Calculated properties

We ran DFT-LDA on a neutral Al vacancy (next to 8 Al, 1 Nb and 3 Ti) in TiNbWAl9 (Cm) (36-atom cell, from the pure elements) (remark: doubtful: it includes the strain energy of another functional's geometry) and found that its energy of formation is 2.5 eV.

When a neutral Rh self-interstitial (Rh_i) in PtRhSi2Y (I-4m2) (25-atom cell, μi = μi(pure element)) is calculated with r2SCAN+SOC (remark: doubtful: it includes the strain energy of another functional's geometry), the energy of formation is 1.8 eV.